First-principles data

Al₄Ba₃O₉ [No. 2], (010) face, O termination above 2 Al and, on the other side, Ba termination above O / DFT (r2SCAN) / avg. surface energy γs: 1.01 J/m^2 / filled surface-state position with respect to the VB maximum: 0.36 eV / mean tensile surface stress τ (in-plane average): -0.1 N/m
La₅Ru₂ [No. 15], (001) face, La termination above La and La and, on the other side, La termination above La and Ru / DFT (r2SCAN) / avg. surface energy γs: 0.88 J/m^2 / mean tensile surface stress τ (in-plane average): 0.7 N/m
Ga₇InSr₂ [No. 115], (100) face, SrInGa₃ termination above SrGa₄ and, on the other side, SrGa₄ termination above SrInGa₃ / DFT (r2SCAN) / avg. surface energy γs: 0.70 J/m^2 / mean tensile surface stress τ (in-plane average): 1.6 N/m
IrO₆Sr₃ [No. 148], (112̄0) face, SrO (out of SrO₂) termination above SrO₂, 2 O, 2 Ir, 2 O, SrO₂, SrO₂ and 2 Sr and, on the other side, O (out of SrO₂) termination above 2 Sr / DFT (r2SCAN) / avg. surface energy γs: 0.93 J/m^2 / filled surface-state position with respect to the VB maximum: 0.32 eV / mean tensile surface stress τ (in-plane average): 0.5 N/m
Ta11Ru [Immm], (011) surface, ending in Ta over Ru and, on the other side, ending in Ta over Ta, Ta, Ta, Ta and Ta / DFT (r2SCAN) / avg. surface energy γs: 2.97 J/m^2 / mean tensile surface stress τ (in-plane average): 2.7 N/m
ScZr3N [Pm-3m], (100) surface, ending in Zr2N over ScZr and, on the other side, ending in ScZr over Zr2N / DFT (r2SCAN) / avg. surface energy γs: 1.58 J/m^2 / mean tensile surface stress τ (in-plane average): 2.7 N/m
ternary skutterudite Ge₃Rh₂Se₃ [No. 148], (011̄2) face, 2 Ge termination above 2 Se and, on the other side, Se termination above Ge / DFT (r2SCAN) / avg. surface energy γs: 1.11 J/m^2 / mean tensile surface stress τ (in-plane average): -0.1 N/m
AlCuPdSr [No. 160], (101̄1) face, Al termination above Pd and, on the other side, Cu termination above Sr / DFT (r2SCAN) / avg. surface energy γs: 1.14 J/m^2 / mean tensile surface stress τ (in-plane average): 0.5 N/m
Sc3SbO7 [C2221], (110) surface, ending in half a plane of O over O, O, 2 Sc, 2 Sc, O, O, 2 O and 2 O and, on the other side, ending in half a plane of O over 2 O, O, Sc2Sb2, O, 2 O, 2 O and O / DFT (r2SCAN) / avg. surface energy γs: 1.16 J/m^2 / energy separation of unfilled surface states below the conduction-band bottom: 1.37 eV / mean tensile surface stress τ (in-plane average): 2.5 N/m
B20 OsSi, (111) face, a half layer of Os termination above 3 Si and, on the other side, a half layer of Os termination above Si / DFT (r2SCAN) / avg. surface energy γs: 2.52 J/m^2 / mean tensile surface stress τ (in-plane average): 3.6 N/m
La₂Pd₃Sn₄Zn [No. 115], (100) face, LaPd₂Sn₂ termination above LaPdZnSn₂ and, on the other side, LaPdZnSn₂ termination above LaPd₂Sn₂ / DFT (r2SCAN) / avg. surface energy γs: 1.03 J/m^2 / mean tensile surface stress τ (in-plane average): 2.0 N/m
Ge₂MgPt₇ [No. 139], (001) face, a half layer of Ge termination above 2 Pt / DFT (r2SCAN) / avg. surface energy γs: 1.40 J/m^2 / mean tensile surface stress τ (in-plane average): 2.8 N/m
Ti2Pt2GaSb [I-42d], (001) surface, ending in Ti2GaSb over 2 Pt and, on the other side, ending in 2 Pt over Ti2GaSb / DFT (r2SCAN) / avg. surface energy γs: 2.11 J/m^2 / mean tensile surface stress τ (in-plane average): 2.0 N/m
Ni₃S₄ [No. 227], (100) face, a half layer of Ni termination above Ni₂S₄ / DFT (r2SCAN) / avg. surface energy γs: 0.64 J/m^2 / mean tensile surface stress τ (in-plane average): 0.9 N/m
Bi₂FeTb₆ [No. 189], (0001) face, Tb₃Fe termination above Tb₃Bi₂ and, on the other side, Tb₃Bi₂ termination above Tb₃Fe / r2SCAN+rVV10 / avg. surface energy γs: 1.24 J/m^2 / mean tensile surface stress τ (in-plane average): 1.1 N/m
O₇RuSr₃Ti [No. 107], (101) face, a half layer of Sr termination above O, Sr, O and TiO and, on the other side, a half layer of Sr termination above O, Sr, O and RuO / DFT (r2SCAN) / avg. surface energy γs: 1.17 J/m^2 / mean tensile surface stress τ (in-plane average): 1.6 N/m